Simulation summary

crystal & system & method & remark & stretching force constant between Mo and Si (the 4 nearest Si) [eV/Å²] \\
\hline
Si & substitutional Mo impurity, charge state -1, 1 unpaired electron & r2SCAN meta-GGA & sensitive to a small gap between the defect's levels & 10.0 \\